With r2SCAN, we obtain for ZrSc2In (P4/mmm, No. 123) a ρλ figure of merit for basal-plane transport of 11.01 10⁻¹⁶ Ω m² and a c-axis resistivity–mean free path product of 28.83 10⁻¹⁶ Ω m².

With PET-OMat-S (machine-learned potential), we obtain for FeZnSb (P4/nmm, No. 129) a V/N of 16.7 Å³/atom.

Calculations on MoW2Ta2 (I4mm, No. 107) with HSE12s yield a computed band gap Eg of 0.00 eV.

Measurements on unstrained TiZnO3 (R-3) find a band gap of 3.06 eV. Calculations on TiZnO3 (R3c, No. 161) (lattice parameters set to ZnSnO3 values) with HSE06 yield a computed band gap Eg of 4.67 eV.

Calculations on 2H-WSe2 (+4.5% [11-20]/[0001] shear strain) with r²SCAN+rVV10 yield an elastic strain energy of 1.993 meV atom⁻¹ and a shear stress of 0.645 GPa.

Calculations on GeSSe (P21/c, No. 14) with r²SCAN+D3(BJ) yield a V/N of 26.2 Å³/atom.

With optB88-vdW, we obtain for SrPtSb2 (Cmmm) a density of electronic states g(E) within roughly 0.2 eV on either side of the Fermi level of 0.199 states/eV per atom.

Calculations on B3P2Sb (P3m1, No. 156) (+1% equibiaxial strain in (0001), other strain components zero) with SCAN yield a computed minimum vertical band gap of 1.693 eV.